Simulation summary

Crystal  Symmetry  Case  Theory  Result
SrIr$_2$B$_2$  Fddd, no. 70  under biaxial strain of +4.5% in the (001) plane  OFR2  DOS near E$_F$ (about ±0.2 eV) 0.259 states/eV per atom
NbAlMo6  P4/mmm  -  DFT-PBEsol  DOS near E$_F$ (about ±0.2 eV) 0.848 states/eV per atom
MgTiAg$_4$  Cmmm, no. 65  uniaxial [100] strain of +1.5%, laterally clamped  DFT-HSE06  DOS near E$_F$ (about ±0.2 eV) 0.343 states/eV per atom; energy relative to the unstrained structure 2.358 meV/atom; σ$_{uniaxial}$ (tensile > 0) 2.803 GPa
FeCoPd$_6$  P4/mmm, no. 123  pressurized to 7.5 GPa  DFT-r2SCAN  DOS near E$_F$ (about ±0.2 eV) 0.717 states/eV per atom; degree of spin polarisation around E$_F$ -51.10 %; largest on-site spin moment 3.451 μB